First-principles data

When solid Ti2(C6H15NSi)2(NMe2)4 (C6H15NSi has SMILES CC[Si]([N-2])(CC)CC) (molecular crystal, space group P21/c, 2 formula units per primitive cell) is calculated with rev-vdW-DF2, the average Ti–N bond length is 1.924 Å, the mean bridged Ti-Ti distance is 2.798 Å, the shortest non-bonded C...H distance between molecules is 2.70 Å, the nearest H–H distance between neighbouring molecules is 2.23 Å and the nearest C–C distance between neighbouring molecules is 3.68 Å.